Task: estimate the r²SCAN result for barium actinium iridium oxide (Ba₂AcIrO₆) (space group C2/m).
Answer: electric field gradient V_zz at Ba -2.38 ×10²¹ V/m², (V_xx − V_yy)/V_zz at the Ba site 0.24, magnitude of the Ba quadrupole coupling constant 13.6 MHz, highest-frequency Ba NQR line 6.86 MHz, electric field gradient V_zz at Ac -13.8 ×10²¹ V/m² and (V_xx − V_yy)/V_zz at the Ac site 0.20